polar orthorhombic Hf₀.₅Zr₀.₅O₂ (space group 29) with cation-site Bi at 18.8% and compensating O vacancies on 4.69% of the O sublattice, unstressed, disorder represented by a single Hf₁₃Zr₁₃Bi₆O₆₁ quasirandom cell
functional: DFT-LDA
remark: not checked against measurements; the polar phase is strongly distorted
calculated band-gap energy (counting any defect levels): 2.71 eV

P42/nmc-phase Hf₀.₅Zr₀.₅O₂ whose cation sites are 3.12% Mg and whose O sites are 1.56% vacant, the vacancies compensating the dopant, Zr₁₆Hf₁₅MgO₆₃ SQS supercell, one configuration, matched to the polar phase's (111) plane at +3% biaxial strain, own lowest-energy orientation
functional: HSE06 on r2SCAN+rVV10 geometries
remark: not checked against measurements; the tetragonal cell is distorted, and is tetragonal only on average
calculated band-gap energy (counting any defect levels): 5.61 eV

P42/nmc-phase ZrO₂ whose cation sites are 12.5% Bi and whose O sites are 3.12% vacant, the vacancies compensating the dopant, unstressed, disorder represented by a single Zr₂₈Bi₄O₆₂ quasirandom cell
functional: r2SCAN+rVV10
remark: not checked against measurements
calculated band-gap energy (counting any defect levels): 3.58 eV

P42/nmc-phase Hf₀.₅Zr₀.₅O₂ whose cation sites are 12.5% Ga and whose O sites are 3.12% vacant, the vacancies compensating the dopant, Hf₁₄Zr₁₄Ga₄O₆₂ SQS supercell, one configuration, matched to the polar phase's (001) plane at -2% biaxial strain, own lowest-energy orientation
functional: r²SCAN
remark: not checked against measurements; the tetragonal cell is distorted, and is tetragonal only on average
calculated band-gap energy (counting any defect levels): 4.22 eV